When Heusler ScPd2Al (space group Fm-3m) is calculated with r²SCAN, the line resistivity at 8 nm linewidth and 300 K (square cross-section, r2SCAN with any spin-orbit coupling correction) is 26.2 μΩ·cm, the electron transport relaxation time τtr at 300 K (Drude model, r2SCAN, incl. any SOC correction) is 7.1 fs, the r2SCAN Ziman electron-phonon resistivity at 77 K, SOC-corrected where applicable is 4.13 μΩ·cm, the ħω_p (r²SCAN) is 5.94 eV, the temperature coefficient of the phonon-limited resistivity at 300 K (r2SCAN, with any spin-orbit correction) is 0.345 % per K and the ρ_max/ρ_min over directions (r2SCAN, SOC-corrected where applicable) is 1.00.